Simulation summary

Calculations on Fe_C in 4H-silicon carbide [P63mc] (4H, C k site, neutral charge state, off-site Fe (interstitial–vacancy-like), defect concentration 1×10²⁰ cm⁻³, directionally averaged) with r²SCAN + T-matrix and Boltzmann transport (remark: this method missed its lab check) yield a 300 K lattice thermal conductivity with phonon MFPs boundary-limited to 20 nm of 22.1 W/(m·K), a 300 K lattice thermal conductivity with phonon MFPs boundary-limited to 100 nm of 41.5 W/(m·K) and a 300 K lattice thermal conductivity with phonon MFPs boundary-limited to 1000 nm of 67.0 W/(m·K).